DFT results

| Formula | Symmetry | Case | Functional | Remark | Result |
|---|---|---|---|---|---|
| B2Al4AsSb5 | No. 156 | [0001]–[1-100] shear strain: +6.75% | PET-OMAD-S (machine-learned potential) | - | lowest optical phonon at the zone centre (negative if imaginary) 29.34 cm⁻¹ |
| YCuOSe | No. 129 | under 5 GPa pressure | Hartree-Fock | - | lowest optical phonon at the zone centre (negative if imaginary) 54.00 cm⁻¹ |
| SrCd2Sn2 | No. 139 | - | MACE-MPA-0 (machine-learned potential) | without LO-TO splitting | highest zone-center phonon frequency 143 cm-1 |
| Ni3C | No. 167 | - | DFT-PBEsol | - | density of states within about 0.4 eV of the Fermi level 0.617 states/eV per atom |
| BaSrZnMoO6 | No. 216 | - | DFT-PBEsol | without LO-TO splitting | highest zone-center phonon frequency 801 cm-1 |
| Bi2CrAlO6 | No. 146 | - | r2SCAN+rVV10 | - | mean electron effective mass 0.44 m_e |
| Zr2Nb2CN3 | No. 99 | - | r2SCAN+rVV10 | - | volume 11 Å³/atom |
| SrCaBiSbO6 | No. 146 | - | DFT-r2SCAN | - | volume 14 Å³/atom |
| CsRb3K2As2 | P3m1 | - | DFT-PBEsol | - | lowest optical phonon at the zone centre (negative if imaginary) 37.92 cm⁻¹ |
| AuAlS2 | No. 122 | - | DFT-r2SCAN | - | hole mass (harmonic mean over directions) 0.767 m_e |
| YNi3Ag2 | No. 191 | - | MACE-MPA-0 (machine-learned potential) | - | elastic constant C44 40.85 GPa; Poisson's ratio (Hill average) 0.310; longitudinal speed of sound in a polycrystal 4.891 km/s; transverse speed of sound in a polycrystal 2.565 km/s; elastic Debye temperature 335.8 K |
| LaPd4Zn2 | No. 139 | - | AM05 | doubtful: it includes the strain energy of another functional's geometry | formation energy -0.6 eV/atom |
| AlNbO4 | No. 65 | +3% [100] uniaxial strain | MACE-MPA-0+D3(BJ) (machine-learned potential) | - | volume 11 Å³/atom |
| InB3N4 | No. 115 | - | DFT-HSE06 | - | lowest optical phonon at the zone centre (negative if imaginary) 155.3 cm⁻¹ |
| Ba2MnZn2As2O2 | No. 139 | under biaxial strain of +0.5% in the (001) plane | DFT-r2SCAN | - | volume 19 Å³/atom |
| PdSi2P3 | Imm2 | - | DFT-PBEsol | - | lowest optical phonon at the zone centre (negative if imaginary) 108.6 cm⁻¹ |